4H-SiC, defect pair of sulfur on the carbon site and interstitial oxygen (S_{C}–Oᵢ), 4H polytype, charge state 0, point group Cs / RPBE at r2SCAN's lattice (remark: the structure may be metastable in r2SCAN) / average distance between the defect O atom and 3 neighboring Si atoms: 1.757 Å